A film, in (110) orientation, of Al$_3$Pt$_2$Rh (approximately 8 Å thick) was studied in HSE06, where its average DOS within approximately ±0.2 eV of the Fermi level equals 0.279 states/eV per atom.
Within TASK, Ti3Co2Cu3 [P-62m] is found to have an average DOS within approximately ±0.4 eV of the Fermi level of 0.566 states/eV per atom.